Within DD-PBE0, Cl on O's site in amorphous InGaZnO4 (at an O site originally bonded to Ga at 1.89 Å, Ga at 1.89 Å, In at 2.20 Å) (remark: a learned potential made the glass; not checked against measurements; one site in one model) is found to have a transition level below conduction band (+1/-1) of -0.39 eV.